When a Ga atom (bonded to 4 O at 1.80 to 1.93 Å) in amorphous In-Ga oxide (In:Ga = 1:2) (defect-free, quenched sample 4) is calculated with HSE06 on r2SCAN geometries (remark: such values missed their lab check; a learned potential made the glass), the ⁷¹Ga NMR quadrupolar coupling parameter C_Q is -24.3 MHz.